First-principles data

[r²SCAN ΔSCF on HSE06 geometries] SiO₂ on the {0001} faces of 4H-SiC, O atom (bonded to 2 Si at 1.61 to 1.67 Å with an angle of 118°; 1.7 Å from the defect's centre; 3.0 Å into the amorphous SiO2 from the interface at the Si face (0001) of 4H-SiC) at a Si dangling bond (backed by three O) (charge 0; spin moment 1 μB; 4.6 Å into the amorphous SiO2 from the interface at the Si face (0001) of 4H-SiC) in a stack (remark: atoms' shifts narrowly missed their lab check; one small model of the interface; the mean of any spin-split line): O 1s BE shift vs. the same atom without the defect = -0.11 eV
[harmonic transition-state theory on RPBE//rev-vdW-DF2] reaction SiCH3* → CH3* + Si* on Si-terminated ZrSi2(021) (axes c < a < b): decadic logarithm of the forward rate coefficient in s⁻¹ at 200 °C = -7.2, decadic logarithm of the forward rate coefficient in s⁻¹ at 300 °C = -3.8, decadic logarithm of the forward rate coefficient in s⁻¹ at 400 °C = -1.4, base-10 logarithm of the per-site reverse rate constant in s⁻¹ at 300 °C and unit coverages = -3.2